First-principles data

According to PBEsol, rhombohedral Sb [R-3m] (+0.5% uniaxial strain along [11-20]) has a mean transverse normal strain of -0.181 %.